[rev-vdW-DF2] the reaction SiH2Cl2* → SiHCl2* + H* on Si-terminated tetragonal WSi2(112) precovered with 14.5 F per nm², 1.24 nm² cell (remark: this method missed its lab check on clean surfaces' barriers; the layer has a lower arrangement that the search missed; the surface itself rearranges; counts from the reactant's rearranged layer; may include a further rebuilding of the surface): apparent activation barrier, referenced to the gas-phase reactant = 1.02 eV, transition-state energy relative to that on the clean surface, both referenced to the gas phase = 1.15 eV